First-principles data

Q: What does PBEsol give for mercury at the aluminum position (site 1 of 2) in triclinic Ta$_2$Ru$_5$Al$_3$ (P$\bar{1}$, #2) (substituted fraction x = 1/9)?
A: The substitution energy is 3.02 eV.

Task: estimate the r2SCAN result for niobium at the gallium position in 2H-GaP (substituted fraction x = 1/18).
Answer: net spin moment of the cell 1.998 μB and largest spin moment on one atom 1.242 μB

Task: estimate the PET-OMat-S (machine-learned potential) result for a neutral zirconium vacancy in hexagonal HfZrNbN$_3$ (P$\bar{6}$m2, #187) (48 atoms per supercell, pure elements as reference).
Answer: formation energy 2.86 eV

Q: What does PBEsol give for the (001) face of orthorhombic Y$_2$HfO$_5$ (Cmcm, #63) (5.4 Å thick film)?
A: The electron affinity is 1.46 eV.

Q: What does vdW-DF2 give for a neutral barium vacancy (site 1 of 2) in trigonal Ba$_3$ScTi$_2$O$_9$ (P$\bar{3}$m1, #164) (30 atoms per supercell, pure elements as reference) (remark: doubtful: it includes the strain energy of another functional's geometry)?
A: The formation energy is 9.61 eV.

Q: What does HISS give for the (11$\bar{2}$0) face of rhombohedral CaYSeS (R3m, #160) (9.9 Å thick film)?
A: The work function is 2.34 eV.

Task: estimate the PBEsol result for a neutral Ta vacancy in Ta4CuGa (I422) (24-atom cell, from the pure elements).
Answer: formation energy 3.64 eV

Task: estimate the LDA result for Ti5RuFe4 (P4/mmm).
Answer: density of states within about 0.2 eV of the Fermi level 0.366 states/eV per atom

Q: What does PBEsol give for the (11-20) surface of InGa4P5 (R3m) (5.9 Å film)?
A: The electron affinity is 4.98 eV.

Task: estimate the PET-OMat-S (machine-learned potential) result for hexagonal Hf$_3$Ir$_2$CuAl$_3$ (P$\bar{6}$2m, #189) (remark: without LO-TO splitting).
Answer: highest zone-center phonon frequency 296 cm⁻¹

Task: estimate the r2SCAN+rVV10 result for carbon at the boron position in tetragonal Fe$_5$B$_2$Si (I4/mcm, #140) (substituted fraction x = 1/8).
Answer: density of states within about 0.4 eV of the Fermi level 0.534 states/eV per atom, spin polarisation near the Fermi level -42.26 %, net spin moment of the cell 44.88 μB and largest spin moment on one atom 2.618 μB

Q: What does r2SCAN+rVV10 give for tungsten at the manganese position in CsCl-type NiMn (substituted fraction x = 1/16)?
A: The substitution energy is 2.11 eV.

Task: estimate the r2SCAN+SOC result for the (100) face of monoclinic W$_5$Mo$_7$ (C2/m, #12) (20.0 Å thick film).
Answer: work function 4.67 eV

Q: What does PBEsol give for a neutral strontium vacancy (site 2 of 2) in rhombohedral Sr$_4$N$_2$BrI (R$\bar{3}$m, #166) (32 atoms/cell)?
A: The calculated widest gap near the Fermi level is 1.701 eV and the calculated gap between filled and empty levels is 0.000 eV.

Task: estimate the HISS result for tantalum at the titanium position in cubic TiIrZn$_2$ (F$\bar{4}$3m, #216) (substituted fraction x = 1/8).
Answer: density of states within about 0.4 eV of the Fermi level 0.490 states/eV per atom

Q: What does PET-OMAD-S+D3(BJ) (machine-learned potential) give for Cs4MgP2 (R-3m)?
A: The bulk modulus is 15 GPa.

Q: What does HSE06 give for the (110) face of cubic SiN$_2$ (Pa$\bar{3}$, #205) (9.4 Å thick film)?
A: The surface energy is 4.79 J/m².

Q: What does HSE06 give for the (110) surface of HfTa3Si2 (Fmm2) (6.6 Å film)?
A: The density of states within about 0.2 eV of the Fermi level is 0.641 states/eV per atom.

Q: What does PET-OMat-S (machine-learned potential) give for orthorhombic Zr$_3$Ti$_2$NbSn$_2$Pb (Amm2, #38)?
A: The bulk modulus is 112 GPa.

Task: estimate the r2SCAN result for rhombohedral CuAlSe$_2$ (R3m, #160).
Answer: density of states within about 0.4 eV of the Fermi level 0.084 states/eV per atom

Q: What does HSE06 give for a neutral tin vacancy in rhombohedral Pb$_2$SnBr$_6$ (R$\bar{3}$m, #166) (36 atoms/cell)?
A: The calculated widest gap near the Fermi level is 1.953 eV and the calculated gap between filled and empty levels is 1.953 eV.

Task: estimate the r2SCAN+rVV10 result for Al substituting for Mo in MoP2 (Cmc21) (1 in 12).
Answer: substitution energy 2.71 eV

Q: What does HSE06 give for the (100) face of tetragonal CaIr$_2$In$_7$ (I4/mmm, #139) (6.8 Å thick film)?
A: The calculated band gap is 0.00 eV.

Q: What does HSE06+D3 give for a 2D sheet of trigonal SiBiTe$_3$ (P$\bar{3}$1m, #162) (1L)?
A: The electron affinity is 3.73 eV.